{"formula": "tetragonal Rb4UO5", "sg": "I4, tetragonal", "xc": "HSE06", "calculated direct band gap [eV]": 4.05}
{"formula": "trigonal KSrCu2P2", "sg": "P-3m1, trigonal", "xc": "r²SCAN+rVV10, for the best-conducting or the mean polarisation", "interband onset energy (interband ε₂ = 1, best-conducting or average polarisation) [eV]": 0.49, "first plasmon energy E_p (best-conducting or mean polarisation) [eV]": 1.61}
{"formula": "NaPb2Br5", "sg": "C2/c", "xc": "r²SCAN+rVV10", "crystal density [g cm⁻³]": 5.90, "decomposition energy (negative if stable) [meV/atom]": 7, "E_coh per atom [eV atom⁻¹]": 3.08}
{"formula": "orthorhombic sodium azanide (NaNH2)", "sg": "Amm2, orthorhombic", "xc": "r²SCAN+D3", "net magnetic moment μ [Bohr magnetons per atom]": 0.00}
{"formula": "YMgCI", "sg": "P-3m1", "xc": "a calculation of effective masses (r²SCAN on HSE06+D3's structure, without spin-orbit coupling)", "lightest principal electron mass [m₀]": 0.73, "effective electron mass m_n* in the direction of largest mass [m₀]": 15.47, "conduction-band density of states effective mass [m₀]": 4.55, "energy separation to the next conduction band at the CBM [eV]": 0.08, "smallest splitting between the lowest and next conduction bands near the conduction band minimum [eV]": 0.07, "average hole effective mass [m₀]": 0.62}
{"formula": "brannerite-type magnesium metavanadate", "xc": "HSE06", "calculated direct band gap [eV]": 4.06}
{"formula": "NaSrHg2", "sg": "Fm-3m", "xc": "r²SCAN, from the optical spectrum", "free-carrier plasma frequency ω_p [eV]": 5.81}
{"formula": "monoclinic Li2Ta3S6", "sg": "C2/m, monoclinic", "case": "no spin", "xc": "optB86b-vdW", "mean atomic volume [Å³ per atom]": 16.8}
{"formula": "KHCO3", "sg": "P1", "xc": "PBEsol", "mean atomic volume [Å³ per atom]": 13.0}
{"formula": "cubic PdB", "sg": "Fm-3m, cubic", "xc": "r²SCAN", "net magnetic moment μ [Bohr magnetons per atom]": 0.00}
{"formula": "BaNdInO4", "sg": "Cmcm", "xc": "r²SCAN", "formation energy from the elements [eV atom⁻¹]": -2.79}
{"formula": "monoclinic Ag2IF·H2O", "sg": "P21, monoclinic", "xc": "r²SCAN", "clamped-ion permittivity ε_∞ computed with the r2SCAN functional": 4.56}
{"formula": "fcc lanthanum(III) hydride", "xc": "HSE06", "formation energy from the elements [eV atom⁻¹]": -0.66}
{"formula": "monoclinic Rb2Sn2O3", "sg": "C2/c, monoclinic", "xc": "r²SCAN+rVV10", "crystal density [g cm⁻³]": 4.80, "decomposition energy (negative if stable) [meV/atom]": -54, "E_coh per atom [eV atom⁻¹]": 4.07}
{"formula": "LiTa(BO3)2", "sg": "R-3", "xc": "HSE06", "formation energy from the elements [eV atom⁻¹]": -2.61}
{"formula": "monoclinic TaI2ClF6", "sg": "Cc, monoclinic", "xc": "r²SCAN", "main component V_zz of the iodine EFG tensor [10²¹ V/m²]": 163.47, "asymmetry parameter of the electric field gradient at the iodine site": 0.18, "highest ¹²⁷I nuclear quadrupole resonance (NQR) frequency [MHz]": 810.8}
{"formula": "orthorhombic caesium tetrachloroaluminate (CsAlCl4)", "sg": "Pnma, orthorhombic", "xc": "r²SCAN+rVV10", "net magnetic moment μ [Bohr magnetons per atom]": 0.00}
{"formula": "Rh2IrSn3", "sg": "Amm2", "xc": "phonons alone in PBEsol, at 300 K", "electron mean free path λ (300 K) [nm]": 27.3}
{"formula": "hexagonal lutetium(III) hydride (LuH3)", "sg": "P63/mmc, hexagonal", "xc": "r²SCAN+rVV10", "mean atomic volume [Å³ per atom]": 8.5}
{"formula": "hexagonal LiMgSn", "sg": "P63/mmc, hexagonal", "xc": "r²SCAN+rVV10, from the optical spectrum", "free-carrier plasma frequency ω_p [eV]": 7.15}
{"formula": "rhombohedral LiBaCoH6", "sg": "R3m, rhombohedral", "xc": "r²SCAN", "remark": "without LO-TO splitting", "top zone-centre optical mode [1/cm]": 1840}
{"formula": "tetragonal Li2TlLuO4", "sg": "I-4m2, tetragonal", "case": "element: Li", "xc": "r²SCAN, harmonic", "lowest zone-centre optical mode frequency calculated with r2SCAN (negative if imaginary) [1/cm]": 41, "highest q = 0 phonon frequency from the analytic part of the r2SCAN dynamical matrix [1/cm]": 505, "r2SCAN minimum phonon frequency ω_min over cell-doubling modes (< 0 if imaginary) [1/cm]": -34, "max. imag. phonon freq. (r2SCAN, listed as negative, 0 if none) [1/cm]": -34, "maximum phonon energy ħω_max (r²SCAN) [1/cm]": 628}
{"formula": "Cr3C", "sg": "Pnma", "xc": "r²SCAN", "crystal density [g cm⁻³]": 7.16, "decomposition energy (negative if stable) [meV/atom]": 113, "E_coh per atom [eV atom⁻¹]": 4.41, "DOS at E_F [per eV per atom]": 0.60}
{"formula": "tetragonal CaOs2As2", "sg": "I4/mmm, tetragonal", "xc": "r²SCAN", "net magnetic moment μ [Bohr magnetons per atom]": 0.00}
{"formula": "trigonal dihafnium selenide (Hf2Se)", "sg": "P-3m1, trigonal", "xc": "r²SCAN", "net magnetic moment μ [Bohr magnetons per atom]": 0.00}
{"formula": "orthorhombic Sn4Sb3", "sg": "Cmmm, orthorhombic", "xc": "r²SCAN+rVV10", "mean atomic volume [Å³ per atom]": 28.5}
{"formula": "hexagonal NaBaSb", "sg": "P-62m, hexagonal", "xc": "r²SCAN+rVV10, averaged at 300 K", "average hole effective mass [m₀]": 0.36}
{"formula": "triclinic NaLaO(OH)2", "sg": "P-1, triclinic", "xc": "HSE06", "remark": "without LO-TO splitting", "top zone-centre optical mode [1/cm]": 3777}
{"formula": "tetragonal CdGaAlTe4", "sg": "I-4, tetragonal", "xc": "r²SCAN+rVV10", "hole effective mass in the heaviest direction [m₀]": 0.63, "energy separation between the highest and second-highest valence bands at the VBM k-point [eV]": 0.00, "smallest splitting between the lowest and next conduction bands near the conduction band minimum [eV]": 0.89, "smallest separation ΔE_min to the next band for near-edge hole states [eV]": 0.00, "splitting between the spin-up and spin-down conduction band minima [eV]": 0.00, "magnitude of the exchange splitting of the valence band edge [eV]": 0.00}
{"formula": "ZrSnSe2S2", "sg": "P-3m1", "xc": "r²SCAN+rVV10", "net magnetic moment μ [Bohr magnetons per atom]": 0.00}
{"formula": "tetragonal LiLuTl2", "sg": "P4/mmm, tetragonal", "xc": "r²SCAN", "mean atomic volume [Å³ per atom]": 23.4}
{"formula": "hexagonal CaPd2Zn3", "sg": "P6/mmm, hexagonal", "case": "wavelength: 532, thickness: 10", "xc": "PBEsol", "minimum plasma energy over polarizations [eV]": 5.10, "middle principal plasma frequency normalised by the highest": 0.67, "reflectance at 532 nm [%]": 61, "Q_LSP (−ε′/ε″) at 532 nm": 1.14, "L* value": 85, "a* (CIE 1976 L*a*b*)": 2}